crystal; system; theory; remark; ΔEB(Zr 3d) w.r.t. perfect bulk (initial-state approx., 1 atom, 4.2 Å from defect center) [eV]; ΔEB(Zr 3d) w.r.t. perfect bulk (initial-state approx., 1 atom, 4.5 Å from defect center) [eV]; ΔEB(Zr 3d) w.r.t. perfect bulk (initial-state approx., 1 atom, 4.6 Å from defect center) [eV]
monoclinic ZrO2; titanium substituting for zirconium paired with hafnium substituting for zirconium, charge 0; r2SCAN meta-GGA; such values missed their lab check, which had only other elements; 0.11; -0.03; 0.02